Calculated properties

CuAsO2 (P-1) | rVV10 | calculated bandgap 1.28 eV
BaYAuTe3 (Cmcm) | PBEsol | average volume per atom 30.7 Å^3/atom
CaCuAs (P-6m2), neutral O interstitial, 24-atom cell | HSE06 | DOS near EF (about ±0.4 eV) 0.182 states/eV per atom
Ba1 La1 N1 O1 (No. 29), neutral N interstitial, simulation box of 32 atoms | PBEsol | total spin magnetic moment of the cell 1 Bohr magnetons | largest single-site spin moment (m_max) 0.159 Bohr magnetons
LaAg2Sn2 (I4/mmm), (100) surface, 9.0 Å film | HSE06 (remark: doubtful) | DOS near EF (about ±0.2 eV) 0.479 states/eV per atom
ordered In0.5Ga0.5Se0.875Te0.125 (No. 6), neutral O in an interstitial position, simulation box of 32 atoms | rVV10 | calculated electronic gap between occupied and empty levels 0.147 eV
Ag1 Au2 Rh1 Sc4(11-20) slab (No. 166), 11.8 Å slab | HSE06 | calculated bandgap 0.00 eV
Au1 Co3 Sb12 (No. 148), neutral Au-on-Sb antisite defect (next to 2 Co), simulation box of 32 atoms | HSE12s | DOS near EF (about ±0.4 eV) 0.235 states/eV per atom
BaCu2HfSe4 (I222), (010) surface, 11.5 Å film | PBEsol | E_vac − E_VBM 5.55 eV
pyrite-type PbO2(001) slab (No. 205), 8.1 Å slab | LDA (remark: doubtful: it includes the strain energy of another functional's geometry) | surface energy 1.41 J/m2
β-PtO2(100) slab, 11.2 Å slab | r2SCAN | mean nearest-neighbour distance 1.991 angstrom | slab thickness d between the centres of the outermost atoms 10.87 angstrom | closest atom–atom distance 1.970 angstrom
Ag5 Bi1 Mg4(110) slab (No. 123), 7.1 Å slab | LDA (remark: doubtful: it includes the strain energy of another functional's geometry) | surface energy 1.00 J/m2
Ge8 Nb1 Ti3 (No. 21), vanadium-on-Nb substitution, 1/4 substitution | HSE06 | energy of substitution 0.79 eV
O7 W1 Y3 (No. 20), N-on-O substitution (site 2 of 5), 1/28 substitution | vdW-DF2 (remark: doubtful: it includes the strain energy of another functional's geometry) | energy of substitution 1.91 eV
In8 Pd3 Pt1 Zr4 (No. 139) | HSE06 | calculated bandgap 0.00 eV
Ba2GeAs2 (P21/c) | r2SCAN+D3(BJ) | calculated widest gap in the density of states around EF 0.678 eV | calculated electronic gap between occupied and empty levels 0.678 eV